Crystal; Symmetry; System; Theory; Remark; Computed E_gap [eV]; lab value
rhombohedral Y₂VAu₃; R3̄m; -; rVV10; -; 0.00; -
rhombohedral Sr₃GeN₃; R3̄; in the Ca₃GeN₃ lattice; GGA-PBEsol; doubtful: the gap is so narrow that the bands may be crossed or inverted; 0.10; -
cubic ordered Ge₀.₁₂₅Si₀.₈₇₅C; F4̄3m; -; GFN1-xTB (tight binding); -; 2.02; -
monoclinic ordered Hf₀.₅Zr₀.₅Se₀.₇₅S₀.₅Te₀.₇₅; Pm; -; rVV10; -; 0.00; -
SiGe3; R3m; +3% biaxial strain in the (0001) plane; rev-vdW-DF2; -; 0.00; -
ScInY2N4; C2/m; -; TASK; -; 1.85; -
orthorhombic tungstia (WO₃); Pbcn; uniaxial ε_[100] = +1%, ε_⊥ = 0; DSH; -; 3.63; unstrained WO3 (P21/c): band gap 2.6 eV (bulk)
orthorhombic Ta₂CN; Cmc2₁; -; HSE; -; 0.00; -